Simulation summary

| formula | space group | theory | energy of formation [eV per atom] |
|---|---|---|---|
| LiMgMnTe3 | Cm | r2SCAN | -0.7 |